crystal, system, functional, remark, result
trimethylindium (TMI) on pristine RuAl(110), "undissociated, 1.00 molecules/nm²", r²SCAN+rVV10, "at best metastable, as a reacted form is lower in r2SCAN+rVV10", "Q_Bader(adsorbate), net -0.21 e; Δφ upon adsorption -0.47 eV"
"bis(1-dimethylamino-2-propoxo)copper adsorbed on hydroxylated α-Al2O3(0001), with 15.3 bridging OH per nm²", "undissociated, 0.73 molecules/nm²", r²SCAN+rVV10, -, "Q_Bader(adsorbate), net 0.03 e; vacuum energy level shift on adsorption -0.50 eV; absolute value of the Hirshfeld magnetic moment on the adsorbate 0.93 Bohr magnetons"
RuHF4 adsorbed on Ru(0001), -, rev-vdW-DF2, -, adsorbate net charge from Bader charge analysis -1.29 e; ΔΦ upon adsorption (1 adsorbate per 1.02 nm²) 1.08 eV; highest harmonic wavenumber of the adsorbate 1561 cm-1
Al(CH2CHCH2)(CH3) on the mixed aluminum/iridium-terminated IrAl (110) surface, -, rev-vdW-DF2, -, adsorbate net charge from Bader charge analysis 0.47 e; ΔΦ upon adsorption (1 adsorbate per 1.02 nm²) -0.58 eV; highest harmonic wavenumber of the adsorbate 3068 cm-1
"aniline adsorbed on bare CoSi2(111), ending in a Si-Co-Si trilayer", "coverage 0.91 per nm², intact", r²SCAN+rVV10, -, "Q_Bader(adsorbate), net 0.00 e; Δφ upon adsorption -1.22 eV"
"AlMe2Cl adsorbed on hydroxylated bixbyite In2O3(111), with 3.4 bridging OH per nm²", "undissociated, 0.56 molecules/nm²", r²SCAN+rVV10, "at best metastable, as a reacted form is lower in r2SCAN+rVV10", "Q_Bader(adsorbate), net 0.09 e; vacuum energy level shift on adsorption 0.44 eV"
"surface-bound cyclo-CH(Si)CHCHCHCH on Si-terminated, (210)-oriented HfSi (unit cell with b < c < a)", -, rev-vdW-DF2, -, adsorbate net charge from Bader charge analysis -0.55 e; ΔΦ upon adsorption (1 adsorbate per 1.07 nm²) -0.38 eV; highest harmonic wavenumber of the adsorbate 3140 cm-1
atomic F adsorbed on Ir(211) precovered with 5.5 F per nm², 1.09 nm² cell, rev-vdW-DF2, -, adsorbate net charge from Bader charge analysis -0.48 e; work function shift upon adsorption 0.20 eV; highest harmonic wavenumber of the adsorbate 580 cm-1